Computed values

Q: What does WC give for BaAg$_{5}$Zn$_{2}$ (010) in Immm, #71 (3.8 Å thin film) (remark: doubtful: it includes the strain energy of another functional's geometry)?
A: The surface formation energy is 1.10 J/m^2.

Task: estimate the r2SCAN+D3(BJ) result for a $\mathrm{Au_{Hg}}$ center in Cd$_{3}$HgS$_{3}$Se in Cm, #8 (substituted fraction x = 1/4) (remark: doubtful: it includes the strain energy of another functional's geometry).
Answer: energy of substitution 1.45 eV